Computed values

When HfVTe4 [P2/m] is calculated with r2SCAN+rVV10, the ωp is 2.15 eV, the r.m.s. Fermi speed is 3.89 ×10⁵ m/s, the figure of merit ρ0λ is 50.9 ×10⁻¹⁶ Ω m², the ħω_p,min is 1.01 eV, the max. plasma freq. is 2.70 eV and the ρλ along the most favorable axis is 32.9 ×10⁻¹⁶ Ω m².